DFT results

second transition state in the aqueous cleavage of the Ge-O bond of GeF3-OSiH3 (a cluster model of SiGe's oxide) by HF, 3 further explicit waters, etchant at 1 mol/L, associative path; at this point: Ge-F forms and H transfer / B3LYP-D4/C-PCM / Ge-O distance (bond to the leaving group): 1.761 Å / magnitude of the imaginary frequency: 35 cm-1 / Ge-F distance (forming bond): 3.188 Å / angle between the forming bond and the bond to the leaving group: 70 degrees
H-terminated Si$_{0.5}$Ge$_{0.5}$(100)-(2×1) with one H per dimer atom, etch step (*GeH)(*Si)2SiF + HF(g) → (*GeH)(*Si)SiF2 + *SiH (HF breaking the Si-Si back bond), central Si, starting bonds to F/Si/Si/Ge = 1.62/2.35/2.36/2.46 Å, dissociation of the 2.36 Å bond, 1.22 nm² per cell / r2SCAN+rVV10 (remark: one random arrangement of the alloy) / Si-F distance at the transition state (a bond that the reaction forms): 1.95 Å / Si-H distance at the transition state (a bond that the reaction forms): 1.79 Å / F-H distance at the transition state (a bond that the reaction breaks): 1.17 Å / Si-Si distance at the transition state (a bond that the reaction breaks): 2.73 Å / lower bound on the transition state's imaginary frequency: 873 cm-1
clean, distorted cubic TaN(100) surface, surface Ta atom (bonded to 5 N, and to O of the adsorbate; 0.5 Å below the adsorbate-free surface's top heavy atom) beside reacted H2O (split into OH (on Ta) and H (on N)), adsorbate coverage of 0.65 per nm² / RPBE ΔSCF on r2SCAN+rVV10 geometries (remark: its lab check passed, but had no case like this; the thin slab distorts; the surface is metastable, as it has a lower form; the slab is probably too thin, so it may be 0.4 eV off; its calibration, in a metal, may not carry over; other products may be lower) / core-level Ta 4f7/2 binding energy (from the Fermi level, calibrated to one measured line): 24.28 eV
the reaction MoCl* → Mo* + Cl* on Si-terminated tetragonal MoSi2(112) / optB88-vdW//rev-vdW-DF2 (remark: the same calculation in rev-vdW-DF2 missed its lab check) / activation barrier from the adsorbed reactant: 1.07 eV
reaction Ni(tmeda)Cl2* → Ni(CH3N(CH2)CH2CH2N(CH3)CH3)Cl2* + H* on Al/Ni-terminated NiAl(110) precovered with 6.1 Cl per nm², 1.64 nm² cell, tmeda: tetramethylethylenediamine / optB88-vdW//rev-vdW-DF2 (remark: the same calculation in rev-vdW-DF2 missed its lab check on clean surfaces' barriers; the search may have missed a lower arrangement of the layer; the barrier may be too low, as DFT didn't follow the whole path) / activation barrier from the adsorbed reactant: 1.36 eV / energy of the transition state less that on the clean surface, both relative to the gas: -0.39 eV
Pt in place of one Ir atom in the top plane of the Ir(111) surface / RPBE on rescaled rev-vdW-DF2 geometries (remark: the same calculation in rev-vdW-DF2 missed its lab check on pure metals) / substitution energy (Pt taken from solid Pt, Ir returned to solid Ir): -0.34 eV / segregation energy (from the like site 4.4 Å deep, negative if this site is favored): -0.56 eV
4H-carborundum (P6$_3$mc), lithium atom occupying a carbon lattice site, 2a site, CN = 4 (Si), d$_{avg}$ = 1.89 Å / DD-RSH-CAM / distance from the Li atom to its nearest neighbour, C (charge +3): 1.93 Å / displacement of the Li atom from the lattice site (charge +3): 1.70 Å / distance from the Li atom to its nearest neighbour, C (charge +2): 1.92 Å / displacement of the Li atom from the lattice site (charge +2): 1.73 Å / distance from the Li atom to its nearest neighbour, C (charge +1): 1.89 Å / displacement of the Li atom from the lattice site (charge +1): 1.77 Å
Ge(111), with one H on each top Ge atom, after replacing 0.8 H per nm² by I, removal of one surface atom as GeI(g), 1.25 nm² cell / rev-vdW-DF2//r2SCAN+rVV10 (remark: not checked against measurements; an upper bound) / removal energy (at the easiest site found, with any ligands taken from the surface): 4.23 eV
amorphous InGaZnO$_4$ with 6.9 OH/nm², reaction O-H* + AlMe3 → O-AlMe2* + CH4 (first ligand exchange), cell cross-section 1.16 nm² parallel to the surface / rev-vdW-DF2//r2SCAN+rVV10 (remark: r2SCAN+rVV10 missed its lab check on barriers; one patch of a glass that a learned potential made) / activation barrier (from the adsorbed state): 0.39 eV / transition-state energy (relative to the separated reactants): -1.19 eV / reverse barrier (from the adsorbed products): 1.88 eV
H interstitial in amorphous In-Zn-O (In:Zn = 1:5), simulation cell of 150 atoms, sample ID 6 / HSE06 (relaxed in HSE06) + transition-state theory with r2SCAN prefactors (remark: a learned potential made the glass; the activation energy is too high, to judge by measurements; the highest saddle's energy is only estimated) / log10 of the defect's diffusivity in cm²/s (charge +1, at 100 °C): -14.5 / log10 of the defect's diffusivity in cm²/s (charge +1, at 200 °C): -11.8 / log10 of the defect's diffusivity in cm²/s (charge +1, at 300 °C): -10.1 / log10 of the defect's diffusivity in cm²/s (charge +1, at 400 °C): -8.9
first transition state in the aqueous cleavage of the Si-O bond of SiF3-OPO(OH)2 (a cluster model of phosphosilicate glass) by water (helped by H3PO4), 3 further explicit waters, etchant at 1 mol/L, associative path; at this point: Si-O forms / ωB97M-V/SMD//B3LYP-D4 / Si-O Wiberg bond order (bond to the leaving group): 0.71 / intrinsic atomic orbital charge on the central Si: 2.10 e / intrinsic atomic orbital charge on the leaving O: -0.97 e / Si-O Wiberg bond order (forming bond): 0.20
a-SiO$_2$ with Si-CH$_3$ species at an areal density of 4.1 nm⁻², etch step (*O)3Si(CH3) + H2O(g) → (*O)2Si(CH3)(OH) + *OH (H2O breaking the Si-O back bond), Si site with initial Si-O bond lengths of 1.62, 1.64 and 1.67 Å and Si-C of 1.85 Å, cleavage of the 1.62 Å bond, 1.45 nm² surface cell / r2SCAN+rVV10 (remark: one patch of a glass that a learned potential made; one site of one small amorphous model; charges from the smooth valence density) / Bader charge of the reacting Si atom at the transition state: 3.10 e / Bader charge of the reacting H atom at the transition state: 0.67 e
Ti-substituted Pbca Hf$_{0.5}$Zr$_{0.5}$O$_2$ (antipolar orthorhombic), Ti/(all cations) = 6.25%, lattice-matched to the polar phase's (111) plane under +3% biaxial strain, own minimum-energy orientation, cation disorder from a single Hf$_{15}$Zr$_{15}$Ti$_2$O$_{64}$ SQS / HSE06 on r2SCAN+rVV10 geometries (remark: not checked against measurements) / energy relative to the polar Pca21 film: 36.1 meV per formula unit
In-Ga-Zn oxide (amorphous, 3:1:2 metal atomic ratio), O atom (bonded to 2 In and 1 Ga; 3.94 Å from the defect) at an O vacancy (charge +2; the missing O was bonded to 3 In and 1 Zn; nearest metals Zn at 1.9 Å, In at 1.9 Å, In at 2.6 Å, In at 2.9 Å and In at 3.0 Å) / r2SCAN meta-GGA (remark: not checked against measurements; a learned potential made the glass; without the cell's charged background, about 0.2 eV higher per unit of positive charge; with the core hole its sign may differ) / initial-state O 1s binding-energy shift (relative to its element's mean in the defect-free film): 0.10 eV / initial-state O 1s binding-energy shift (relative to the same atom without the defect): 0.08 eV
a-InGaO (In:Ga = 1:1), In atom (bonded to 5 O and 1 H; to 6 O without the defect; 1.92 Å from the defect) at an O vacancy holding one H (charge +1; as H on metal; the missing O was bonded to 1 In and 3 Ga; nearest metals Ga at 1.8 Å, In at 2.0 Å, Ga at 2.5 Å, Ga at 2.7 Å and Ga at 3.0 Å) / HSE06 on r2SCAN geometries (remark: such values missed their lab check, which had only other elements; a learned potential made the glass) / quadrupole coupling C_Q of ¹¹⁵In: -269 MHz
Ir$_3$Lu$_5$ (P6$_3$/mcm), after r2SCAN structural relaxation / r2SCAN + Boltzmann transport with a constant mean free path (remark: this method missed its lab check; the mean Hall coefficient's sign depends on the scattering that is assumed; may not be converged) / ordinary weak-field Hall coefficient at 295 K (negative if electron-like) (field along a): -7.90 ×10⁻¹⁰ m³/C / ordinary weak-field Hall coefficient at 295 K (negative if electron-like) (field along c): 2.55 ×10⁻¹⁰ m³/C / ordinary weak-field Hall coefficient at 295 K (negative if electron-like) (averaged over directions): -4.41 ×10⁻¹⁰ m³/C
In-Ga-Zn oxide (amorphous, 1:2:1 metal atomic ratio), Ga atom (bonded to 5 O at 1.87 to 2.17 Å), melt-quench model no. 1, without defects / HSE06 on r2SCAN geometries (remark: such values missed their lab check; a learned potential made the glass) / quadrupole coupling C_Q of ⁷¹Ga: 6.7 MHz
180-degree domain wall lying in (100) in ferroelectric Pca21 HfO$_2$, with the tetragonal pattern reversed and the polar layers in register, strained across the polar axis by 0% along a and -1.5% along b / r2SCAN+rVV10 (remark: not checked against measurements) / wall energy: 232.9 mJ/m² / barrier for the whole wall to move one step (with oxygen crossing the cation plane): 36.5 mJ/m² / change in polarization across the wall (with oxygen crossing the cation plane): 134.9 μC/cm² / expansion across the wall: -5 pm
alpha-phase Al$_2$O$_3$ with a clean exposed (0001) plane, ordered monolayer of the sulfonic acid C12H26O3S (R-SO3H → RSO3* + H*, R = dodecyl, H* on a surface anion), 1-molecule cell, 2.56 molecules/nm² / optB88-vdW on rev-vdW-DF2 geometries (remark: not checked against measurements) / reaction energy per molecule (from the uncoated surface and the gas, negative if favourable): -4.29 eV
bare Cu(111), Cl atom (bonded to 3 Cu of the surface) of the adsorbed product of the step MoCl5 → MoCl4* + Cl*, coverage 1.14 per nm² / PBEsol ΔSCF on r2SCAN+rVV10 geometries (remark: its lab check passed, but had no case like this; the product may have lower forms) / core-level Cl 2p3/2 binding energy (from the Fermi level, calibrated to one measured line): 198.38 eV
perovskite modification of GdScO$_3$, single-domain P21/m film, (001) orientation, biaxial strain of -3%, a ≤ b in pseudocubic notation, fixed cell at 0 K / DFT (PBEsol) (remark: not checked against measurements) / mean static permittivity: 27.8 / static permittivity normal to the film: 32.6 / static permittivity along a: 20.0 / static permittivity along b: 30.9 / static permittivity along c: 32.4
process AsFCl$_2$(g) + e⁻ → AsFCl(g) + Cl⁺(g) + 2e⁻ / CCSD(T)//ωB97X-D3(BJ) (remark: not checked against measurements) / thermochemical threshold energy at 0 K: 16.19 eV
gas-phase dissociative ionization e⁻ + ZnMe(NMe2) → ZnMe + NMe2⁺ + 2 e⁻ / r2SCAN-D4//ωB97X-D3(BJ) (remark: not checked against measurements; a ground state's spin is unsure; the ion is taken intact, though it has a lower isomer) / thermochemical threshold energy at 0 K: 11.36 eV
SiHN(CH$_3$)$_2$* dissociation to N(CH$_3$)$_2$* + SiH* over the Ru/Si-terminated CsCl-type RuSi(110) slab / r2SCAN+rVV10//rev-vdW-DF2 (remark: the same calculation in rev-vdW-DF2 missed its lab check) / activation barrier from the adsorbed reactant: 1.12 eV